{"compound": "IrSi", "space_group": "Pnma, #62", "system": "isostructural with MnP, axes chosen so that b < a < c, pulled parallel to [001], only the axial stress nonzero", "method": "r2SCAN", "distance between the Ir-Si neighbours that the load stretches most (at 0% tensile strain) [Å]": 2.455, "distance between the Ir-Si neighbours that the load stretches most (at 1% tensile strain) [Å]": 2.467, "distance between the Ir-Si neighbours that the load stretches most (at 2.5% tensile strain) [Å]": 2.486, "distance between the Ir-Si neighbours that the load stretches most (at 5% tensile strain) [Å]": 2.521, "distance between the Ir-Si neighbours that the load stretches most (at 7.5% tensile strain) [Å]": 2.566, "distance between the Ir-Si neighbours that the load stretches most (at 10% tensile strain) [Å]": 2.613}